Ga vacancy with added H near the interface of amorphous SiO2 on amorphous InGaZnO4 (model 2), 2.4 Å into the amorphous InGaZnO4 from interface 1 by HISS (remark: one site in one model; a metastable level in HSE06; includes a wider rearrangement of the stack; its depth differs with its charge; the same calculation in HSE06 missed its lab check) -> (-1/-2) charge transition level above the VBM of amorphous InGaZnO4 1.72 eV
an O vacancy with added SH near the interface of amorphous Al2O3 on amorphous InGaZnO4, 0.6 Å into the amorphous Al2O3 from interface 1 by HSE06 (remark: one site in one model; the glass itself may hold the carrier; the passivant doesn't stay bonded at the defect; includes a wider rearrangement of the stack; this method missed its lab check) -> (+3/+1) charge transition level above the VBM of amorphous InGaZnO4 1.73 eV